First-principles data

r²SCAN run on ordered PbSn₂S₁.₅Se₁.₅ (P3m1), neutral sulfur monovacancy (VS) (site 2 of 3), 36-site supercell, all Δμ = 0 relative to the elemental phases (remark: doubtful: it includes the strain energy of another functional's geometry) finished: E_form = 2.05 eV
LDA run on Cu₃SbSe₄ (P-43m), neutral antimony on the selenium site (SbSe), 32-site supercell, all Δμ = 0 relative to the elemental phases (remark: doubtful: it includes the strain energy of another functional's geometry) finished: E_form = 0.88 eV
PET-MAD-S 1.6 (machine-learned potential) run on Hf₂MoSi₂Ta (Pmc2₁), substitutional niobium impurity at the tantalum site (NbTa), substituted fraction x = 1/4 finished: energy of substitution = -0.06 eV
PET-MAD-S 1.6 (machine-learned potential) run on V3SiGe5 (C2) finished: volume = 14.0 A^3/atom